Computed values

| formula | method | result |
|---|---|---|
| orthorhombic InVO₄(010) deposited on monoclinic Y₂GeO₅(201̄) | r2SCAN+rVV10 | work of separation W_sep 1.25 J/m^2; closest atomic contact across the interface 1.81 Å; dipole-induced potential shift at the interface 1.02 eV |
| cubic NbO(100) deposited on cubic VN(100) | r2SCAN+rVV10 | work of separation W_sep 4.13 J/m^2; closest atomic contact across the interface 2.07 Å; work function of NbO minus that of VN -0.783 eV |